{"compound": "Zn3Sb2", "space_group": "P-1", "system": "(100) surface, 12.7 Å film", "method": "hybrid DFT (HSE06)", "electron affinity [eV]": 3.84}
{"compound": "RbAu2PSe4 (001)", "space_group": "I222", "system": "13.1 Å slab", "method": "PBEsol+D3(BJ)", "electron affinity [eV]": 3.41}
{"compound": "ScAgSnS3 (010)", "space_group": "Cmcm", "system": "13.7 Å slab", "method": "hybrid DFT (HSE06)", "electron affinity [eV]": 3.97}
{"compound": "B1 SrS (110)", "system": "6.3 Å slab", "method": "hybrid DFT (HSE06)", "electron affinity [eV]": 2.07}
{"compound": "GaAlAsSb (11-20)", "space_group": "R3m", "system": "4.2 Å slab", "method": "DFT-LDA", "electron affinity [eV]": 3.83}
{"compound": "CaZnSn (001)", "space_group": "Pnma", "system": "4.0 Å slab", "method": "DFT (PBEsol)", "electron affinity [eV]": 2.65}
{"compound": "KAg2VO4 (100)", "space_group": "I-42m", "system": "11.6 Å slab", "method": "HISS", "electron affinity [eV]": 3.31}
{"compound": "In2Sb2Se3Te3", "space_group": "C2/m", "system": "nanosheet, 2-layer", "method": "HSE12", "electron affinity [eV]": 4.64}
{"compound": "Ga3AlAs2Sb2", "space_group": "Cm", "system": "(010) surface, 4.2 Å film", "method": "DFT (PBEsol)", "electron affinity [eV]": 3.77}
{"compound": "MgAg2GeSe4 (100)", "space_group": "I-4", "system": "8.9 Å slab", "method": "DFT (r2SCAN)", "electron affinity [eV]": 4.53}
{"compound": "InSiS3", "space_group": "P-31m", "system": "nanosheet, 2-layer", "method": "r2SCAN+D3(BJ)", "electron affinity [eV]": 4.41}
{"compound": "Pt3TeS2Se3", "system": "nanosheet", "method": "r2SCAN+SOC", "remark": "doubtful", "electron affinity [eV]": 4.23}
{"compound": "HgP2 (001)", "space_group": "P4_32_12", "system": "9.8 Å slab", "method": "vdW-DF", "electron affinity [eV]": 3.04}
{"compound": "HfSe2", "space_group": "R-3m", "system": "nanosheet, number of layers: 1", "method": "DFT-LDA", "electron affinity [eV]": 5.25}
{"compound": "CdZn2S3 (11-20)", "space_group": "R3m", "system": "3.9 Å slab", "method": "DFT (r2SCAN)", "electron affinity [eV]": 3.32}
{"compound": "Cd2Zn3S3Se2 (100)", "space_group": "Imm2", "system": "7.9 Å slab", "method": "WC", "electron affinity [eV]": 3.78}
{"compound": "CaPb2O2Cl2", "system": "neutral Cl vacancy in a sheet, 35-atom cell", "method": "DFT (r2SCAN)", "remark": "doubtful", "electron affinity [eV]": 3.08}
{"compound": "RbY2TlS4", "space_group": "P-6m2", "system": "(11-20) surface, 8.0 Å film", "method": "DFT (PBEsol)", "electron affinity [eV]": 2.27}
{"compound": "CoAsO4", "space_group": "Imma", "system": "(110) surface, 8.0 Å film", "method": "DFT (PBEsol)", "electron affinity [eV]": 5.28}
{"compound": "LiLuTe2 (11-20)", "space_group": "P-3m1", "system": "6.3 Å slab", "method": "hybrid DFT (HSE06)", "electron affinity [eV]": 3.42}
{"compound": "GaAl4As2Sb3 (010)", "space_group": "Cm", "system": "4.2 Å slab", "method": "HISS+SOC", "electron affinity [eV]": 3.61}
{"compound": "Na3ScBr6", "space_group": "P-31c", "system": "(0001) surface, 12.9 Å film", "method": "OFR2", "electron affinity [eV]": 3.82}
{"compound": "ordered Cd0.75Zn0.25S (11-20)", "space_group": "R3m", "system": "8.1 Å slab", "method": "HISS", "electron affinity [eV]": 3.75}
{"compound": "Hf3TiS3Se5", "space_group": "Pm", "system": "nanosheet, number of layers: 1", "method": "HSE06+D3(BJ)", "electron affinity [eV]": 5.13}